LDA run on TiC on 2.9 nm HfO2 and 0.4 nm SiO2, oxygen plane with 3 N, contact plane with 4 Ga, second plane with 3 B finished: threshold voltage = 0.477 V, log10 of the gate leakage = -8.23 A/cm², channel charge = 3.38 10¹²/cm², effective work function = 4.68 eV, work of separation = 5.17 J/m²
r²SCAN run on RhZn in Pm-3m finished: volume = 13 Å³/atom
r²SCAN run on Rh3Te4 in C2/m finished: density = 8.75 g/cm³, energy above competing phases = -9 meV/atom, cohesive energy = 4.06 eV/atom, states at Fermi level = 0.41 per eV per atom
r²SCAN+U run on MnNi2KO6 in R-3 finished: density = 3.82 g/cm³, energy above competing phases = 0 meV/atom